Computed values

According to v2-sregTM, a sheet of TiSn2S6 (P-31m) (2 layers) has an IP of 6.95 eV. At the rMS-RPBEl level, a (110) slab of InP (~10 Å thick, outermost P replaced by As) shows an IP of 4.86 eV.